First-principles data

O in place of one N atom 4.8 Å below the N-terminated ε-TaN(10-11) surface by rev-vdW-DF2 (remark: this method missed its lab check on pure metals) -> substitution energy (O taken from gaseous H2O minus H2, N returned to gaseous NH3 minus 3/2 H2) 0.53 eV
Mg_Al in Al3Sc(111) (top surface layer, Al/Sc-terminated) by BEEF-vdW on rescaled rev-vdW-DF2 geometries (remark: the same calculation in rev-vdW-DF2 missed its lab check on pure metals) -> ΔE_sub (Mg from Mg(s), Al to Al(s)) 0.40 eV, E_segr from a like site at 4.9 Å depth to this site (negative if exothermic) -0.20 eV
one Sn atom filling a single Si vacancy in the top atomic layer of the Si-terminated (10-12) facet of NbSi2 by rev-vdW-DF2 (remark: this method missed its lab check on pure metals) -> formation energy of substitutional Sn on the Si site (relative to bulk solid α-Sn and Si) -0.14 eV, E_segr from a like site at 4.1 Å depth to this site (negative if exothermic) -1.59 eV
iodine replacing one host atom in the outermost plane of the tungsten (110) surface, I shifts off the site during geometry optimization by BEEF-vdW on rescaled rev-vdW-DF2 geometries (remark: the same calculation in rev-vdW-DF2 missed its lab check on pure metals) -> energy to replace one tungsten atom with iodine, referred to gaseous HI less half a molecule of H2 and to solid tungsten -1.06 eV, E_segr from a like site at 4.4 Å depth to this site (negative if exothermic) -6.06 eV